Calculated properties

a-In-Ga-O (cation ratio In:Ga = 1:1), O atom (neighbours Ga at 1.88 Å (which has 5 O), Ga at 1.92 Å (3 O), In at 2.08 Å (5 O); 3.23 Å from the defect) at an O vacancy with one H 3.2 Å away (charge -1; as H on metal; the missing O was bonded to 1 In and 2 Ga; the metals nearest to the vacant site are In at 1.7 Å, Ga at 1.7 Å, Ga at 2.2 Å, Ga at 2.6 Å and Ga at 3.5 Å) | r²SCAN ΔSCF (remark: not checked against measurements; a learned potential made the glass; metals trap two of the electrons, and in HSE06 such forms are almost never as stable as charge +1; includes a lasting rearrangement of the glass; without the cell's charged background, about 0.2 eV higher per unit of positive charge) | O 1s XPS binding energy shift vs. the mean over O atoms in the defect-free film: -0.50 eV
a-Al2O3 on monolayer MoS2, O atom (bonded to 3 Al at 1.81 to 1.92 Å; 2.6 Å from the defect's centre; 3.2 Å into the amorphous Al2O3 from the interface) at an O dangling bond (backed by two Al) with F in place of the O (charge 0; 2.0 Å into the amorphous Al2O3 from the interface) in a stack | r²SCAN ΔSCF on HSE06+D3(BJ) geometries (remark: atoms' shifts narrowly missed their lab check; one small model of the interface) | O 1s CLS vs. mean BE inside defect-free a-Al2O3: -0.90 eV
bilayer of a-HfO2 on top of a-Al2O3, O atom (bonded to 1 Al at 1.77 Å and 2 Hf at 2.03 to 2.17 Å; 0.2 Å into the amorphous Al2O3 from the interface) in a stack | PBEsol ΔSCF on HSE06 geometries (remark: atoms' shifts narrowly missed their lab check; one small model of the interface) | O 1s core-electron binding energy shift (ΔCEBE), with the a-Al2O3 interior average set to zero: -0.62 eV | ΔEB(O 1s, initial state) relative to the amorphous Al2O3 interior mean: -0.06 eV | final-state term of ΔEB(O 1s) relative to the mean line inside the a-Al2O3: -0.56 eV
bilayer of a-ZrO2 on top of a-Al2O3, O atom (bonded to 3 Zr at 2.06 to 2.11 Å; 3.5 Å from the defect's centre; 4.9 Å into the amorphous ZrO2 from the interface) at interstitial H (charge +1; 5.1 Å into the amorphous ZrO2 from the interface) in a stack | HSE06 ΔSCF (remark: atoms' shifts narrowly missed their lab check; one small model of the interface; includes a wider rearrangement of the stack) | EB(O 1s, with defect) − EB(O 1s, same atom without defect): 0.05 eV
amorphous HfO2 on amorphous In3GaZn2O8, O atom (bonded to 2 Hf at 2.08 to 2.10 Å and 1 In at 2.13 Å; 1.9 Å from the defect's centre; 0.9 Å into the amorphous HfO2 from the interface) at an O vacancy (charge +2; 0.7 Å into the amorphous In3GaZn2O8 from the interface) in a stack | r²SCAN ΔSCF on HSE06 geometries (remark: atoms' shifts narrowly missed their lab check; one small model of the interface) | EB(O 1s, with defect) − EB(O 1s, same atom without defect): 0.71 eV
a-Ga-Zn-O (cation ratio Ga:Zn = 1:2), O atom (of those within 4 Å) whose 1s level changes most at an O vacancy (charge 0) | r²SCAN ΔSCF (remark: not checked against measurements; a learned potential made the glass; some sites include a lasting rearrangement of the glass) | O 1s core-level binding energy shift relative to the O average in the defect-free film, averaged over the 5 sites bonded to 1 Ga and 3 Zn: -0.23 eV | mean O 1s core-level binding-energy shift over the 8 sites bonded to 4 Zn (relative to the O mean in the defect-free film): -0.48 eV
SiO2 on Si(111), O atom (bonded to 2 Si at 1.62 to 1.63 Å with an angle of 168°; 2.2 Å from the defect's centre; 3.1 Å into the amorphous SiO2 from the interface) at an O vacancy (charge 0; 1.0 Å into the amorphous SiO2 from the interface) in a stack | r²SCAN ΔSCF on HSE06 geometries (remark: atoms' shifts narrowly missed their lab check; one small model of the interface) | O 1s CLS vs. mean BE inside defect-free a-SiO2: -0.33 eV
bare Pt(111) surface, O atom (in CO; bonded to C) of reacted Mo(CO)6 (split into C5MoO5 (on Pt) and CO (on Pt)), coverage 0.94 per nm² | RPBE ΔSCF on r²SCAN+rVV10 geometries (remark: not checked against measurements; other products may be lower) | core-level shift (CLS) of O 1s, after addition of the surface's pre-adsorption work function, with respect to O bound to C in the free hexacarbonylmolybdenum(0) molecule: -1.54 eV